Computed values

r2SCAN+rVV10 predicts that Nb2Te3Se (space group P-6m2) has a states at Fermi level with spin-orbit coupling of 0.43 per eV per atom.